HSE06 ΔSCF on r2SCAN+rVV10 geometries run on OH-terminated m-HfO2(-111) (terminal OH: 2.3 nm⁻², bridging OH: 2.3 nm⁻²), N atom (in C7H12HfNO; bonded to 2 C and Hf, and to Hf of the surface) of the adsorbed product of the step O-Hf(C5H5)(NMe2)2* + H2O → O-Hf(C5H5)(NMe2)(OH)* + HNMe2 (earlier: HfCp(NMe2)3 binds at O-H and loses NMe2 as HNMe2), coverage 0.76 per nm² (remark: not checked against measurements; the product may have lower forms) finished: N 1s binding-energy shift relative to gas-phase HfCp(NMe2)3 (N bonded to 2 C and Hf), averaged over 3 atoms of this kind = 0.33 eV